Computed values

ZrNiCu₄ (F-43m, cubic), neutral missing Zr atom, 24-atom host supercell by PBEsol => density of states within about 0.4 eV of the Fermi level 0.548 states/eV per atom
Fe₅NiB₆ (Amm2, orthorhombic), Se substituting for B (site 1 of 4), 1-in-18 replacement by N12 => density of states within about 0.4 eV of the Fermi level 0.676 states/eV per atom, spin polarisation near the Fermi level -19.72 %, net spin moment of the cell 7.955 μB, largest spin moment on one atom 0.696 μB
CaCo₂Si₂N (I4/mmm, tetragonal), O substituting for N, 1-in-5 replacement by PBEsol => density of states within about 0.4 eV of the Fermi level 0.481 states/eV per atom
CdSn₂As₂ (R-3m, rhombohedral), Mg substituting for Cd, doped with 25% magnesium by LDA => density of states within about 0.4 eV of the Fermi level 0.292 states/eV per atom
ordered Mg₀.₅Zn₀.₅Pd (I4/mmm, tetragonal), neutral Mg-on-Zn antisite, 32-atom host supercell by r2SCAN => density of states within about 0.4 eV of the Fermi level 0.255 states/eV per atom
Fe₂Ga₂S₅ (P6₃/mmc, hexagonal) by r2SCAN+SOC (remark: not the ground state) => density of states within about 0.4 eV of the Fermi level 0.493 states/eV per atom, largest spin moment on one atom 3.545 μB, largest orbital moment on one atom, in size 0.089 μB
Ti₂Pt₃Ni₃ (Pmmm, orthorhombic), neutral Ti-on-Pt antisite (next to 6 Ni, 2 Pt and 4 Ti), 32-atom host supercell by AM05 => density of states within about 0.4 eV of the Fermi level 0.595 states/eV per atom, spin polarisation near the Fermi level 1.85 %, net spin moment of the cell 1.281 μB, largest spin moment on one atom 0.448 μB
Ca₂Pd₃AgSb₄ (C222, orthorhombic), Li substituting for Pd (5-fold site), 1-in-9 replacement by r2SCAN => density of states within about 0.4 eV of the Fermi level 0.387 states/eV per atom
Ca₂LaAlN (P4/mmm, tetragonal), neutral La-on-Al antisite, 30-atom host supercell by HSE06 => density of states within about 0.4 eV of the Fermi level 0.452 states/eV per atom
Ni₇Ge (Fm-3m, cubic) by r2SCAN => density of states within about 0.4 eV of the Fermi level 0.939 states/eV per atom, spin polarisation near the Fermi level -59.90 %, largest spin moment on one atom 0.783 μB
ZrTi₄VN₆ (P1, triclinic), neutral missing Ti atom (site 4 of 4), 36-atom host supercell by vdW-DF-cx => density of states within about 0.4 eV of the Fermi level 0.348 states/eV per atom
Sr₆In₂NF (Fm-3m, cubic), Ga substituting for In, 1-in-8 replacement by r2SCAN => density of states within about 0.4 eV of the Fermi level 0.611 states/eV per atom